First-principles data

Formula, System, Theory, Remark, Relative TS energy ΔETS (w.r.t. the gas-phase reactant and guest-free glass) [eV], Activation energy Ea from the lowest-energy pre-reaction state at the bond [eV]
amorphous SiO_x network with stoichiometry x = 1.75 (represented by Si₄₀O₇₀), "reaction Si-O + NH3 → Si-NH2 + H-O of one molecule with one Si-O bond, local geometry of one site selected for a low transition state: Si–O 1.63 Å, Si–O–Si 140°, 4 O nearest neighbours at the attacked Si, 2 Si at the leaving O", r2SCAN on r2SCAN+rVV10 geometries, "barely checked against measurements; the glass is a bond-switching model; probably about 0.2 eV too low, to judge by coupled cluster on molecules", 0.64, 1.04